r2SCAN gives AuCu3-type LaPd3 a bulk modulus B_0 of 119 GPa.
r²SCAN+U predicts that Cu1 Ni3 O4 in Cmmm (remark: the magnetic order is undecided) has a net magnetic moment μ of 0.0 μB per atom.
r2SCAN gives Ba2P2O7 in Pnma a bulk modulus B_0 of 59 GPa.
r2SCAN predicts that Fe7 Mn6(20-25) surface in R-3m has a vacuum work function of 4.0 eV.
r²SCAN, with a whole hole predicts that Ga2 Hg3 S6 in R3 (element: S, hole: whole) has a S K-edge energy at the first inflection point (full core hole) of 2470.9 eV, a S K-edge first-peak energy with a full core hole of 2471.5 eV, a X-ray absorption cross section at the first maximum of the sulfur K edge in the full-core-hole approximation of 0.166 Mb and a position of the most intense feature in the sulfur K-edge spectrum calculated with a full 1s hole of 2471.5 eV.
r2SCAN gives Er1 Ge2 Mn2(1 0 3) surface in I4/mmm a vacuum work function of 4.0 eV.
r2SCAN predicts that Co8 N1(1 1 0) surface in Fm-3m has a specific surface energy of 2.3 J m⁻².
r2SCAN gives S6 Sn5 in C2/m a calculated E_g of 0.4 eV.
r2SCAN gives Cr1 Ra3 S5 in P6_3/mcm a mean atomic volume of 27 A^3/atom.
r2SCAN predicts that Al1 Sc5 in P2_1/m has a shear modulus G of 39 GPa and a Young's modulus (Y) of 98 GPa.
r²SCAN+rVV10 predicts that In1 Te5 in Cm has a net magnetic moment μ of 0.0 μB per atom.
PBEsol+DMFT at 600 K with a fixed double counting, paramagnetic predicts that Al1 Hf1 Mn1 in Amm2 has an E_g (DMFT, paramagnetic) of 0.0 eV, a largest equal-time local moment ⟨m_z²⟩^(1/2) from dynamical mean-field theory (DMFT) of 2.79 μB and a maximum persistent local magnetic moment along one axis in the paramagnetic state (DMFT) of 2.17 μB.
Measurements on Ir (Fm-3m) find a bulk modulus of 355 GPa (fcc). r2SCAN predicts that Ir has a bulk modulus B_0 of 379 GPa.
HSE06 predicts that Ba3 O5 Si1 in I4/mcm has a calculated E_g of 5.0 eV.
r2SCAN gives Bi1 O6 Os1 Sr2 in C2/m a bulk modulus B_0 of 140 GPa.
r2SCAN predicts that Ni3VTe4 in P-43m has a shear modulus G of 22 GPa and a Young's modulus (Y) of 56 GPa.